DFT results

crystal  symmetry  case  method  remark  mean density of states in a window of roughly ±0.4 eV centred on E_F [states/eV per atom]
cubic Ga2In  Fd-3m  -  r²SCAN  doubtful  0.453
tetragonal Sn3GaMg4  P4/mmm  neutral native Sn interstitial (Sn_i), supercell of 32 atoms  PBEsol  doubtful  0.431
CaIrB  C2/m  -  LDA  -  0.292
Ti2GeWC4  Cm  -  r²SCAN  -  0.304